DFT results

Calculations on gallium tantalate(110) surface [Pbcn, no. 60] with DFT (r2SCAN) yield a surface energy of 1.15 J/m2. Calculations on Ti₆Ru₇Be(101̄0) surface [R3̄, no. 148] with DFT (r2SCAN) yield a surface energy of 2.85 J/m2. With DFT (r2SCAN), we obtain for the (10-11) surface of Re3CoSi4 [R3] (no spin) a surface energy of 2.33 J/m2. With DFT (r2SCAN), we obtain for half-Heusler HfCoAs(111) surface (no spin) (remark: may be polar) a surface energy of 2.07 J/m2. Calculations on the (10-10) surface of Pt3AgSn4 [P63/mmc] with DFT (r2SCAN) yield a surface energy of 0.94 J/m2. With DFT (r2SCAN), we obtain for the (10-10) surface of B6O3N4 [P31m] a surface energy of 2.63 J/m2. Calculations on CdBeSe₂(110) surface [I4̄2d, no. 122] with r²SCAN+rVV10 yield a surface energy of 0.57 J/m2. Calculations on Mg₂Nb₅Ir₅Zn₃Sb₂(010) surface [Imm2, no. 44] with DFT (r2SCAN) yield a surface energy of 1.82 J/m2. Calculations on zirconium cobalt(111) surface [Cmcm, no. 63] with r²SCAN+rVV10 yield a surface energy of 2.12 J/m2. Calculations on MgAl₄SiAs₆(110) surface [I4̄2d, no. 122] with DFT (r2SCAN) yield a surface energy of 0.80 J/m2. Calculations on the (10-1) surface of CsRbPdGe2 [P-1] with r²SCAN+rVV10 yield a surface energy of 0.42 J/m2. Calculations on the (100) surface of ZnAl2GeAs4 [Cmc21] with DFT (r2SCAN) yield a surface energy of 0.63 J/m2. With DFT (r2SCAN), we obtain for HfZr₂Ge(111) surface [P4₂/n, no. 86] a surface energy of 1.91 J/m2. Calculations on the (101) surface of Na3TaS4 [P-421c] with DFT (r2SCAN) yield a surface energy of 0.23 J/m2. With DFT (r2SCAN), we obtain for Mo₅PtGe₂(001) surface [I4/mcm, no. 140] a surface energy of 2.13 J/m2. With DFT (r2SCAN), we obtain for YMgO(100) surface [Cmce, no. 64] a surface energy of 0.90 J/m2.